DFT results

Calculations on a Ga atom (bonded to 5 O; to 4 O without the defect; 3.96 Å from the defect) at an O vacancy (charge +2; the missing O was bonded to 3 In; nearest metals In at 2.2 Å, In at 2.3 Å, In at 2.4 Å, Zn at 2.8 Å and Ga at 3.4 Å) in a-InGaZnO4 cooled at a rate of 3 × 10¹² K/s with HSE06 on r²SCAN geometries (remark: such values missed their lab check; a learned potential made the glass; includes a lasting rearrangement of the glass) yield a ⁷¹Ga quadrupolar coupling constant C_Q of -10.4 MHz. With r²SCAN+rVV10, we obtain for the reaction Mo(cht)(CO)3 → Mo(cht)(CO)2* + CO (Mo(cht)(CO)3 = tricarbonyl(cycloheptatriene)molybdenum) at a full inhibitor layer of acetic acid (bound by AcOH + NH2* → C2H3O2* + NH3; 4.3 per nm²), less one molecule per cell, on amorphous Si3N4 with 4.3 NH2 and 4.3 NH per 100 Å² of surface (simulation cell cross-section 1.16 nm²) (remark: one patch of a glass that a learned potential made; the slab has a lower form) a q_Bader of the reacting N atom at the transition state of -1.95 e, a q_Bader of the reacting Mo atom at the transition state of 1.33 e and a q_Bader of the reacting C atom at the transition state of 1.10 e. With HSE06+rVV10 on r²SCAN+rVV10 geometries, we obtain for one Mo atom on free-standing monolayer h-BN with a six-atom hole (one ring) whose 6 rim atoms each carry one H (adsorption site, 72-atom periodic sheet) an absolute HOMO level on the vacuum scale, atom side of -4.54 eV and a LUMO energy relative to the vacuum level on the atom's side of -1.95 eV. Calculations on the reaction Mo(CO)6 → Mo(CO)5* + CO at a full inhibitor layer of 1,2,4-triazole (bound by triazole + OH* → C2H2N3* + H2O; 2.7 per nm²), less one molecule per cell, on amorphous Al2O3 with 7.2 OH per nm² (1.11 nm² cell) with r²SCAN+rVV10 (remark: one patch of a glass that a learned potential made; the slab has a lower form) yield a q_Bader of the reacting O atom at the transition state of -1.39 e, a q_Bader of the reacting Mo atom at the transition state of 1.47 e and a q_Bader of the reacting C atom at the transition state of 1.07 e. With HSE06 on r²SCAN+rVV10 geometries, we obtain for rock salt Al0.83Sc0.17N with Gd on 12.5% of the cation sites (stress-free, one quasi-random Al34Sc8Gd6N48 cell) (remark: not checked against measurements; 4f levels left out) a valence-band maximum relative to that of the wurtzite phase, aligned at the anions of 1.01 eV and a lowest unoccupied level relative to that of the wurtzite phase, aligned at the anions of -1.00 eV. With ωB97M-V//ωB97X-D3(BJ), we obtain for the gas-phase reaction HN(CH3)2 + cyclo[OSiH2OSiH2OSiH2] → CH3N(CH3)SiH2OSiH2OSiH2OH (second reactant: a molecular model of a siloxane ring of three Si; surface modeled: silica) a quantum tunnelling correction factor at 100 °C from the Eckart model for the highest transition state of 1, a quantum tunnelling correction factor at 200 °C from the Eckart model for the highest transition state of 1, a quantum tunnelling correction factor at 300 °C from the Eckart model for the highest transition state of 1 and a quantum tunnelling correction factor at 400 °C from the Eckart model for the highest transition state of 1. Calculations on wurtzite AlN with Gd on 16.7% of the cation sites ((0001) film at -1% biaxial strain, one quasi-random Al40Gd8N48 cell, uniform polarization reversal through the layered hexagonal structure) with r²SCAN+rVV10 (remark: this method missed its lab check; real films switch at far lower fields) yield an intrinsic coercive field from the maximum slope of the switching path, forward of 41.0 MV/cm and a backward intrinsic coercive field (maximum-slope estimate from the switching path) of 40.1 MV/cm. With LC-ωPBE-D3(BJ)/SMD//B3LYP-D4 with no outer waters, we obtain for the aqueous conversion of [WO3(OH)]⁻ (tetrahedral, singlet) to [WO2(OH)3(H2O)]⁻ (octahedral, singlet) (balanced by liquid water) (remark: not checked against measurements) a Gibbs energy change under standard-state conditions at 25 °C of 34.2 kJ mol⁻¹. Calculations on P on the N site complexed with F in an interstitial position in alpha-GaN (q = -1) with r²SCAN yield a Bader atomic charge at a single N site (distance to defect centre: 3.6 Å) of -1.62 e, a Bader atomic charge at a single Ga site (distance to defect centre: 3.9 Å) of 1.62 e and a Bader atomic charge at a single N site (distance to defect centre: 4.1 Å) of -1.61 e. With unimolecular rate theory on ωB97M(2)//PBE0-D3(BJ), we obtain for gaseous Ir(EtCp)(cod) (10 Pa in 100 Pa of N2, cod: 1,5-cyclooctadiene) (remark: the same calculation in ωB97M-V missed its lab check on main-group rates; faster routes may be missing) a log10 of the upper limit to the total single-step unimolecular decomposition rate in s⁻¹ at 100 °C of -29.2, a log10 of the upper limit to the total single-step unimolecular decomposition rate in s⁻¹ at 200 °C of -18.9, a log10 of the upper limit to the total single-step unimolecular decomposition rate in s⁻¹ at 300 °C of -12.2, a log10 of the upper limit to the total single-step unimolecular decomposition rate in s⁻¹ at 400 °C of -7.5 and a T at which k_uni,max = 0.01 s⁻¹ (upper bound, all one-step unimolecular decomposition channels) of 570 °C. Calculations on an In atom (bonded to 5 O and 1 H; to 6 O without the defect; 2.00 Å from the defect) at an O vacancy holding two H (charge +2; as one H on metal and a hydroxyl; the missing O was bonded to 3 In; nearest metals In at 1.8 Å, In at 2.2 Å, In at 2.3 Å, In at 3.7 Å and In at 3.7 Å) in amorphous indium-gallium oxide (3:1 In:Ga) with r²SCAN (remark: not checked against measurements; a learned potential made the glass; without the cell's charged background, about 0.2 eV higher per unit of positive charge; with the core hole its sign may differ) yield a ΔEB(In 1s, initial state) with respect to the pristine-film In average of 0.46 eV and an initial-state In 1s core-level binding energy shift relative to the same atom in the defect-free structure of 0.63 eV. With rev-vdW-DF2//r²SCAN+rVV10, we obtain for the reaction O-H* + Mo(MeCp)(CO)2(NO) → O-Mo(CO)2(NO)* + MeCpH (Mo(MeCp)(CO)2(NO) = dicarbonyl(methylcyclopentadienyl)(nitrosyl)molybdenum) on TiN(111), with a full layer of O in the places of the next N, and H on one O in three (0.93 nm² cell) (remark: r2SCAN+rVV10 missed its lab check on barriers; the path was followed in a higher electronic state) an activation barrier from the adsorbed state of 1.50 eV and an energy of the transition state with respect to the separated reactants of 0.69 eV.